Calculated properties

## trigonal ScInGaN₃ (scandium indium gallium nitride) in P3m1, Zr incorporated on the Sc sublattice (Zr_{Sc}) (site 2 of 2), 1 in 6
r²SCAN results
lattice parameter a: 3.428 Å
c-axis lattice parameter: 16.44 Å
average distance from the impurity site to the 4 nearest atoms: 2.066 Å
per-atom volume change ΔV/V_0: 1.177 %

## V15Ru in Pm-3m, Fe substituting for V (site 4 of 4), 1 in 30
r²SCAN results
lattice parameter a: 5.940 Å
average distance from the impurity site to the 8 nearest atoms: 2.530 Å
per-atom volume change ΔV/V_0: -0.997 %

## tetragonal Sc₄CSb₂ in I4/mmm
r²SCAN results
lattice parameter a: 4.450 Å
c-axis lattice parameter: 14.80 Å

## wolframite-type NiMoO₄, Zr incorporated on the Ni sublattice (Zr_{Ni}), 1 in 4
r²SCAN results
remark: not the ground state
lattice parameter a: 4.687 Å
unit-cell edge length b: 5.644 Å
c-axis lattice parameter: 4.939 Å
average distance from the impurity site to the 6 nearest atoms: 2.095 Å
per-atom volume change ΔV/V_0: 3.804 %

## rhombohedral Ba₄IrO₆ (barium iridium oxide) in R-3c, Cs incorporated on the Ba sublattice (Cs_{Ba}) (8-fold site), 1 in 16
r²SCAN results
lattice parameter a: 10.30 Å
c-axis lattice parameter: 12.66 Å
average distance from the impurity site to the 8 nearest atoms: 2.981 Å
per-atom volume change ΔV/V_0: 1.531 %

## tetragonal intermetallic Y₃ZnAl₂ in P4/mmm, Ga incorporated on the Al sublattice (Ga_{Al}), 1 in 8
r²SCAN results
lattice parameter a: 3.563 Å
c-axis lattice parameter: 10.90 Å
average distance from the impurity site to the 8 nearest atoms: 3.108 Å
per-atom volume change ΔV/V_0: -0.207 %

## monoclinic ordered Sn₀.₃₇₅Ge₀.₀₆₂₅Si₀.₅₆₂₅ in Cm
PBEsol results
lattice parameter a: 7.163 Å
unit-cell edge length b: 4.136 Å
c-axis lattice parameter: 27.30 Å

## monoclinic ordered Sc₀.₁₂₅In₀.₇₅Ga₀.₁₂₅N in Pm
PBEsol results
lattice parameter a: 6.064 Å
unit-cell edge length b: 3.485 Å
c-axis lattice parameter: 11.19 Å

## orthorhombic CaTi₂O₄ (calcium titanium oxide) in Cmcm, Sc incorporated on the Ca sublattice (Sc_{Ca}), 1 in 6
r²SCAN results
lattice parameter a: 3.059 Å
unit-cell edge length b: 9.680 Å
c-axis lattice parameter: 10.02 Å
average distance from the impurity site to the 6 nearest atoms: 2.202 Å
per-atom volume change ΔV/V_0: -0.767 %

## rhombohedral intermetallic BaZn₂Al in R3m
r²SCAN results
lattice parameter a: 4.362 Å
c-axis lattice parameter: 18.38 Å
density ρ: 4.852 g/cc
⟨d_NN⟩: 2.808 Å
shortest nearest-neighbor distance: 2.540 Å

## antiperovskite K₃OI, S incorporated on the I sublattice (S_{I}), 1 in 7
PBEsol results
lattice parameter a: 5.200 Å
average distance from the impurity site to the 12 nearest atoms: 3.479 Å
per-atom volume change ΔV/V_0: -2.422 %

## orthorhombic ordered GaP₀.₃₇₅As₀.₃₇₅Sb₀.₂₅ in Amm2, Cd incorporated on the Ga sublattice (Cd_{Ga}) (next to 4 As), 1 in 16
r²SCAN results
lattice parameter a: 4.009 Å
unit-cell edge length b: 8.095 Å
c-axis lattice parameter: 23.11 Å
average distance from the impurity site to the 4 nearest atoms: 2.593 Å
per-atom volume change ΔV/V_0: 1.198 %

## ullmannite-type IrSbSe
r²SCAN results
lattice parameter a: 6.230 Å
expt.: a = 6.184 Å (pyrite type, 298 K, ordered)

## LuAuAl in P31m, Y substituting for Lu, 1 in 9
r²SCAN results
lattice parameter a: 7.144 Å
c-axis lattice parameter: 4.052 Å
average distance from the impurity site to the 11 nearest atoms: 3.134 Å
per-atom volume change ΔV/V_0: 0.568 %

## Ti in P6/mmm, Re substituting for Ti (11-fold site), 1 in 36
r²SCAN results
lattice parameter a: 4.555 Å
c-axis lattice parameter: 2.840 Å
average distance from the impurity site to the 11 nearest atoms: 2.850 Å
per-atom volume change ΔV/V_0: -0.025 %

## rutile GeO2 in P42/mnm, Na substituting for Ge, 1 in 16
r²SCAN results
lattice parameter a: 4.452 Å
c-axis lattice parameter: 2.887 Å
average distance from the impurity site to the 6 nearest atoms: 2.095 Å
per-atom volume change ΔV/V_0: 2.518 %